W5Ru3 [Pm] / r2SCAN / density of states within about 0.2 eV of the Fermi level 0.794 states/eV per atom
Rb2PbCd2Se4 [C2/m, No. 12] / r2SCAN+rVV10 / energy of formation -0.98 eV/atom
CdZn4Te5 [P3m1, No. 156] / LDA / mean electron mass 0.07 m_e
W2VC3 [Cm, No. 8] / r2SCAN+SOC / energy of formation -0.20 eV/atom
Cd2PtO4 [Pbam, No. 55], on the lattice of Ca2PtO4 / HSE06 / theoretical band gap 1.84 eV
Mg2AgZn2Hg [C2/m, No. 12], +0.75% biaxial strain in the (001) plane / r2SCAN / density of states within about 0.2 eV of the Fermi level 0.254 states/eV per atom / mean in-plane stress, positive in tension 1.140 GPa
RuRhInSn [F-43m] / r2SCAN / density 11.01 g/cm³ / mean distance to the nearest neighbour 2.777 Å / lattice constant a 6.414 Å / mean distance from the In site to its 8 nearest neighbours 2.777 Å
V2NbSb [Ama2, No. 40], on the lattice of Ti2NbSb / PBEsol (remark: doubtful) / phonon-limited resistivity at 300 K 175.0 μΩ cm